{"compound": "ScPoBr", "space_group": "Pmmn", "method": "r²SCAN+rVV10", "effective mass of holes in the a direction [mₑ]": 0.15, "hole effective mass along b [mₑ]": 0.37, "hole eff. mass (c direction) [mₑ]": 11}
{"compound": "Ag2ZnIn", "space_group": "P4/mmm", "method": "r²SCAN", "bulk resistivity times mean free path along the axis where the product is largest [×10⁻¹⁶ Ω m²]": 16.6}
{"compound": "La2ScCu3Ge4", "space_group": "P-4m2", "method": "r²SCAN", "lightness (L*)": 77, "CIE a*": -3, "b* (CIELAB color)": 0.00, "C* value in CIELAB color space": 3}
{"compound": "ZrCrAl6", "space_group": "P4/mmm", "method": "r²SCAN", "σ_abs/V for a small spherical nanoparticle in water at λ = 400–700 nm [μm²/μm³]": 8.9, "σ_abs/V for a small spherical nanoparticle in water at λ = 700–1350 nm [μm²/μm³]": 4.8}
{"compound": "La5ScSe6", "space_group": "C2/m", "method": "r²SCAN+rVV10", "σ_abs/V for a small spherical nanoparticle in water at λ = 400–700 nm [μm²/μm³]": 33, "σ_abs/V for a small spherical nanoparticle in water at λ = 700–1350 nm [μm²/μm³]": 18}
{"compound": "Na2SrNpF8", "space_group": "I-4m2", "method": "r²SCAN", "magnetic moment on the neptunium atom [Bohr magnetons]": 2.64}
{"compound": "PdCuIn4", "space_group": "P4/mmm", "method": "r²SCAN", "In 5p electron count per atom (filled states)": 2.0, "centre of gravity of the occupied In 5p states with respect to the Fermi energy [eV]": -3.27}
{"compound": "Hf2Ni2Cu", "space_group": "Immm", "method": "r²SCAN", "absorptive part of the interband relative permittivity at 0.5 eV": 53, "absorptive part of the interband relative permittivity at 0.75 eV": 38, "absorptive part of the interband relative permittivity at 1 eV": 40, "absorptive part of the interband relative permittivity at 1.25 eV": 34, "absorptive part of the interband relative permittivity at 1.5 eV": 28, "absorptive part of the interband relative permittivity at 2 eV": 21}
{"compound": "Y3Zn9Si2", "space_group": "Immm", "method": "r²SCAN", "lightness (L*)": 80, "CIE a*": 0.00, "b* (CIELAB color)": 0.00, "C* value in CIELAB color space": 1}
{"compound": "MnTi3V2(PO4)6", "space_group": "R3", "method": "HSE", "computed minimum direct energy gap [eV]": 1.67}
{"compound": "ZrPtAl5", "space_group": "P4/mmm", "method": "r²SCAN", "principal component of the electric field gradient at the zirconium site [×10²¹ V/m²]": -1.85, "quadrupole asymmetry parameter for zirconium": 0.00, "absolute value of eQV_zz/h at the zirconium nucleus [MHz]": 7.87, "position of the highest-frequency peak in the zirconium NQR spectrum [MHz]": 2.36}
{"compound": "BaCa3Pd", "space_group": "Cm", "method": "r²SCAN", "Ca–Pd nearest-neighbor distance [Å]": 2.85, "Ba–Pd nearest-neighbor distance [Å]": 3.10, "Ba–Ca nearest-neighbor distance [Å]": 4.06}
{"compound": "KBa4Sb3O", "space_group": "I4/mcm", "method": "r²SCAN+rVV10", "electron effective mass in the ab plane [mₑ]": 0.59, "me*[001] [mₑ]": 6.5}
{"compound": "ordered GaTe0.25Se0.75", "space_group": "P63mc", "method": "r²SCAN+rVV10 shifted to the HSE06 gap", "refractive index for 589 nm light polarised normal to the c axis": 3.04, "n (E ∥ c, λ = 589 nm)": 2.95}
{"compound": "Ba2Au6AlBi", "space_group": "R-3m", "method": "r²SCAN", "absorptive part of the interband relative permittivity at 0.5 eV": 51, "absorptive part of the interband relative permittivity at 0.75 eV": 45, "absorptive part of the interband relative permittivity at 1 eV": 36, "absorptive part of the interband relative permittivity at 1.25 eV": 27, "absorptive part of the interband relative permittivity at 1.5 eV": 24, "absorptive part of the interband relative permittivity at 2 eV": 17}
{"compound": "MnRuBe4", "space_group": "F-43m", "system": "recoil-free γ-ray resonance absorption by ruthenium-99", "method": "r²SCAN", "Ru isomer shift relative to Ru metal [mm/s]": -0.18, "Ru Mössbauer quadrupole coupling constant e²qQ [mm/s]": 0.00}
{"compound": "Pd6Sn2Ge", "space_group": "P-62m", "method": "r²SCAN", "absorptive part of the interband relative permittivity at 0.5 eV": 28, "absorptive part of the interband relative permittivity at 0.75 eV": 16, "absorptive part of the interband relative permittivity at 1 eV": 16, "absorptive part of the interband relative permittivity at 1.25 eV": 20, "absorptive part of the interband relative permittivity at 1.5 eV": 22, "absorptive part of the interband relative permittivity at 2 eV": 27}
{"compound": "Ca2Ir3O8", "space_group": "C2/m", "method": "r²SCAN shifted to the HSE06 gap", "n (λ = 589 nm, E at 6° to b)": 2.42, "real part of the refractive index at 589 nm with the electric field 13° off the a axis": 2.07, "principal refractive index at 589 nm (axis inclined 33° to c)": 2.35}
{"compound": "Bi2Ta3S6", "space_group": "P63/mcm", "method": "r²SCAN", "bulk resistivity times mean free path along the axis where the product is largest [×10⁻¹⁶ Ω m²]": 56.7}
{"compound": "CsAs3O8", "space_group": "C2/c", "method": "r²SCAN shifted to the HSE06 gap", "static refractive index n(0)": 1.74, "high-frequency dielectric constant": 3.03, "RI at 589 nm": 1.76, "long-wavelength birefringence": 0.035, "birefringence Δn at 589 nm": 0.035, "Vd": 49}
{"compound": "Mo2Fe3Co", "space_group": "P63/mmc", "method": "r²SCAN", "avg. Bader vol. (Mo) [Å^3]": 15.4, "avg. Bader vol. (Fe) [Å^3]": 11.4, "avg. Bader vol. (Co) [Å^3]": 12.0}
{"compound": "Rb3TaF7", "space_group": "Cm", "method": "HSE", "computed minimum direct energy gap [eV]": 1.97}
{"compound": "TiCrAl6", "space_group": "P4/mmm", "method": "r²SCAN", "absorptive part of the interband relative permittivity at 3 eV": 17, "absorptive part of the interband relative permittivity at 5 eV": 16}
{"compound": "Sr2Ni4Ga3Si", "space_group": "P-4m2", "method": "r²SCAN", "elastic stiffness constant C11 [GPa]": 151, "elastic stiffness constant C12 [GPa]": 43.7, "elastic stiffness constant C13 [GPa]": 71.9, "elastic stiffness constant C33 [GPa]": 101, "elastic stiffness constant C44 [GPa]": 40.7, "elastic stiffness constant C66 [GPa]": 13.1}
{"compound": "LaRh2Sn", "space_group": "R-3m", "method": "r²SCAN", "ωp [eV]": 4.12, "RMS Fermi velocity [×10⁵ m/s]": 5.54, "ρ0λ product [×10⁻¹⁶ Ω m²]": 17.2, "minimum plasma frequency [eV]": 3.33, "largest intraband plasma frequency [eV]": 4.46, "figure of merit ρλ along the optimal transport axis [×10⁻¹⁶ Ω m²]": 14.8}
{"compound": "AuScTe2", "space_group": "Amm2", "method": "r²SCAN+rVV10", "absorptive part of the interband relative permittivity at 3 eV": 12, "absorptive part of the interband relative permittivity at 5 eV": 6.9}
{"compound": "CsBr4Cl", "space_group": "I41/amd", "method": "r²SCAN+rVV10", "convex hull distance ΔE_hull [meV/atom]": 65, "E_coh per atom [eV atom⁻¹]": 2.09, "density [g/cm^3]": 3.65}
{"compound": "BaPbGeS4", "space_group": "P21/m", "method": "r²SCAN+rVV10 shifted to the HSE06 gap", "static refractive index n(0)": 2.46, "high-frequency dielectric constant": 6.07, "RI at 589 nm": 2.60, "long-wavelength birefringence": 0.079, "birefringence Δn at 589 nm": 0.077, "Vd": 14}
{"compound": "NaBaY(BO3)2", "space_group": "R-3", "method": "r²SCAN", "E(VB) − E(VB−1) [eV]": 0.02}
{"compound": "VFePdPt", "space_group": "I-4m2", "method": "r²SCAN", "modulus of the V atomic spin moment with SO coupling [Bohr magnetons]": 1.87, "modulus of the Fe atomic spin moment with SO coupling [Bohr magnetons]": 3.11, "modulus of the Pt atomic spin moment with SO coupling [Bohr magnetons]": 0.23, "net spin moment with SOC [μB per formula unit]": 1.21}
{"compound": "Ba2Pd4GaGe3", "space_group": "P-4m2", "method": "r²SCAN", "avg. Bader vol. (Ba) [Å^3]": 24.5, "avg. Bader vol. (Pd) [Å^3]": 21.7, "avg. Bader vol. (Ga) [Å^3]": 17.0, "avg. Bader vol. (Ge) [Å^3]": 19.4}
{"compound": "Sr2Ca3Si7", "space_group": "P-62m", "method": "r²SCAN", "absorptive part of the interband relative permittivity at 3 eV": 16, "absorptive part of the interband relative permittivity at 5 eV": 8.2}